Calculated properties

* ferroelectric Pca2_1 ZrO2(001) film sandwiched between Ti-terminated TiN(111) electrodes under short-circuit conditions, 8 cation planes thick, rock-salt TiN strained to fit the film, abrupt single-domain model, polarization counted from cubic fluorite, with 1/2 O added and 1/2 H added for each outermost cation at its top interface: spin-polarized r2SCAN+rVV10 on geometries relaxed without spin (remark: not checked against measurements) energy per unit area for upward polarization relative to downward -0.30 J/m^2
* wurtzite AlN, vacancy–Mg defect pair (V_{Al}–Mg_{Al}), charge -1, spin 3/2, about Cs symmetry, nucleus: Al with 4 N at 1.83 to 1.90 Å, 1.83 Å from the atom with the most spin, mean of 2 alike: HSE06 hybrid DFT (remark: the isotropic part lacks core polarization) ²⁷Al Fermi contact coupling A_iso -9.27 MHz, ²⁷Al anisotropic hyperfine constant b (A∥ = a + 2b) 0.52 MHz
* β-Si3N4, Cd substituting for Si (Cd_{Si}): HSE06 hybrid DFT (remark: a charge may not be stable; a further charge may be stable) highest stable charge state 1 e
* fluorinated (-111) surface of monoclinic HfO2 with 18.3 F atoms per nm², O atom (bonded to C, and to Hf of the surface) of intact adsorbed dicobalt hexacarbonyl tert-butylacetylene, 0.76 nm⁻² coverage: HSE06 ΔSCF on r2SCAN+rVV10 geometries (remark: its lab check passed, but had no case like this; the surface is metastable, as it has a lower form; a bond of the surface opens; less sure, as electrons probably drifted into a level that the hole pulls down) binding energy Eb of the oxygen 1s level with respect to the vacuum level of the surface without adsorbates (calibrated to one measured line) 539.58 eV, O 1s chemical shift referenced to the substrate's own O 1s line 1.63 eV
* HF2⁻-mediated Hf–O bond scission in the HfO2 model cluster Hf(OH)3-OHf(OH)3 in water, 4 additional explicit water molecules, 1 M etchant, pathway in which the metal first binds the incoming group: LC-ωPBE-D3(BJ)/SMD//B3LYP-D4 (remark: this method missed its lab check; the metal has fewer neighbors than in many solids, so may react far more easily than its film; the metal may hold too few waters; ωB97M-V's barriers on metals are below measured ones; forms with a further bridge, which can be much lower, were left out) ΔG‡(25 °C, largest rise from reactants or any earlier minimum) 58.3 kJ mol⁻¹, lg(k/s⁻¹) per bond from Eyring theory at 25 °C and c(etchant) = 1 mol/L 2.6
* monoclinic ZrO2 [P21/c], Nb on Zr's site next to interstitial O, charge -2, spin 1/2, about C1 symmetry, nucleus: Zr with 7 O at 2.05 to 2.38 Å, 3.42 Å from the atom with the most spin: PBEsol on HSE06 geometries spin density integrated over the atom's Voronoi cell 0.009 electrons
* planar-constrained hexagonal h-Zn0.67Mg0.33O doped with Al on 12.5% of cation sites and charge-balanced by 6.25% cation vacancies, σ = 0, single SQS configuration, Zn23Mg16Al6O48: r2SCAN+rVV10 mean qB(Zn) 1.31 e, mean qB(Mg) 1.74 e, mean qB(Al) 2.58 e, mean qB(O) -1.53 e
* outward C diffusion at NiSi(010) (Ni/Si termination), lattice parameters b < a < c, 1.7 C atoms per nm², most stable site 2.15–4.3 Å deep → most stable site 0–2.15 Å deep: r2SCAN+rVV10 on rescaled rev-vdW-DF2 geometries (remark: not checked against measurements; metastable, as a structure with a displaced host atom lies lower; the saddle leads to a state with a displaced host atom; not the effective barrier, as the route passes a lower minimum that would trap the atom) saddle-point energy relative to the initial site, ZPE not included 0.42 eV